formula & symmetry & case & functional & remark & result \\
\hline
HfSiO4 & I41/amd & Sn on Hf's site, net spin 0 μB at charge 0 and 1 μB at charge -1 & HSE06 hybrid DFT & one charge is never the lowest (negative U); such barriers missed their lab check, and real ones can be far lower & electron capture barrier Eb (classical, CCD, initial charge state q = 0) 0.08 eV; Marcus-theory energy barrier to electron capture, initial charge 0 0.07 eV \\
TiSi2 & Cmcm & Sc on Ti's site, rich limits set by the pure elements or spontaneous vacancies, ignoring other compounds & optB86b-vdW on r2SCAN geometries & not checked against measurements & Sc impurity formation energy in the Ti-rich limit, referenced to bulk Sc 0.09 eV; Sc impurity formation energy in the Si-rich limit, referenced to bulk Sc -1.61 eV \\
O adsorbed at 2.4 per nm² on H-terminated Ge(111) (one H on each top Ge) & - & removal of one surface atom as GeO(g), in-plane supercell area: 1.25 nm2 & r2SCAN+rVV10 & not checked against measurements; an upper bound & ΔE_removal at the most favorable site found, with any ligands drawn from the surface 4.30 eV \\
Mn at the Rh/SiO2 coincidence phase boundary, (111) plane of Rh against the O-terminated (0001) plane of α-quartz SiO2 & - & 1 solute per 0.81 nm², 13:4 surface unit cell match, twist angle 13.9°, SiO2 strain -1.5% and -1.5% & RPBE & not checked against measurements; an idealized interface, with no sites tried inside the SiO2 & lowest segregation energy, referenced to a substitutional site in bulk Rh (negative values favour segregation) -1.64 eV \\
α-quartz GeO2 & P3121, no. 152 & migration of the F interstitial, path: the lowest for long-range travel along one line, charge +1 & DFT (PBEsol) & a rival form or path lies close; not checked against measurements & lowest principal value of the elastic dipole difference, saddle point minus orientation-averaged ground state (positive = expansive) -1.5 eV; intermediate principal value of the saddle-point elastic dipole tensor relative to the orientation-averaged ground state (positive = expansive) -0.6 eV; maximum eigenvalue of the elastic dipole difference P_saddle − ⟨Pgs⟩, with ⟨ ⟩ the average over orientations (positive = expansive) 5.0 eV \\
first-order saddle point along the gas-phase silylation pathway from IrCl(CO)3 + SiH2Cl2 to Ir(SiHCl2)(CO)3 + HCl & - & elementary reaction 1 of 2 in the spin-singlet route & ωB97X-D3(BJ) & - & d(Ir–Cl) for the bond broken by the reaction 2.37 Å; MBO of the Ir–Cl bond that breaks in the reaction 0.71; d(H–Si) for the bond broken by the reaction 1.54 Å; MBO of the H–Si bond that breaks in the reaction 0.81; Ir–Si distance (bond formed in the reaction) 2.85 Å; Mayer bond order for the iridium–silicon bond established in the course of the reaction 0.14 \\
HCO on C6H6-precovered Mo(321) (1.2 C6H6/nm²) & - & periodic surface cell of 1.67 square nanometres & rev-vdW-DF2 & - & closest C(ads)–Mo(surf) contact 2.12 Å; closest O(ads)–Mo(surf) contact 2.09 Å; intramolecular C–H bond length of the adsorbed species 1.10 Å; intramolecular C–O bond length of the adsorbed species 1.44 Å \\
an extra Ir atom in amorphous sp²-bonded BN & - & charge +1, Fermi level at mid-gap, mean over cells' lowest sites & r2SCAN+rVV10 on r2SCAN geometries & not checked against measurements; the glass is a bond-switching model; the guest binds to a flaw of the glass in some cells; the glass settled further in some cells & heat of solution relative to bulk Ir 3.01 eV; insertion energy relative to an isolated Ir atom -4.57 eV \\